Simulation summary

According to DFT-HSE06, K4Cs2I5Br (Amm2) ([001]–[010] shear strain: +1.8%) (remark: doubtful: the cell may not be fully relaxed) has a largest K–ligand distance in the first coordination shell of 3.838 Å.
At the DFT-HSE06 level, Ga2K2As3 (P21/c) (uniaxial strain ε = +2.25% along [100]) shows a largest K–ligand distance in the first coordination shell of 3.761 Å and an average transverse strain of -0.412 %.